formula; symmetry; method; remark; result
Pb5C2Ge2Sn; R3m; r2SCAN; -; N(E) within ~0.2 eV of E_F 0.374 states/eV per atom
BaLaAg2Sb2; P-3m1; vdW-DF3-opt2; -; N(E) within ~0.2 eV of E_F 0.582 states/eV per atom
Nb2TaMo4; R3m; HSEsol; -; theoretical band gap E_g 0.00 eV
MgHg4SSe4; R3m; PBEsol; -; E_f -0.40 eV/atom
HfZrSe2Te2; P2/m; r²SCAN+D3(BJ); -; lowest zone-centre optic mode frequency (negative when imaginary) -61.30 1/cm
Ag2HgGaF6; C2/m; PBEsol; -; N(E) within ~0.2 eV of E_F 0.233 states/eV per atom
Cd3S2Te; I-4m2; BEEF-vdW; -; volume per atom 29.9 Å³/atom
tristrontium silicate (Sr3SiO5); P-43m; PBEsol; -; static ε_r 10.4
PtIrGe2; Pmc21; PBEsol; without LO-TO splitting; ω_max(Γ) 269 1/cm
TiTaMo2; F-43m; PET-OMAD-S (machine-learned potential); -; "polycrystalline longitudinal elastic wave velocity v_l 4.835 km/s; transverse acoustic velocity v_T in polycrystalline form 2.052 km/s; θ_D^el 275.2 K"
GaAl4PSb4; R3m; r²SCAN+SOC; -; volume per atom 27.4 Å³/atom
Na2AgAuSe2; P-6m2; WC; -; N(E) within ~0.2 eV of E_F 0.039 states/eV per atom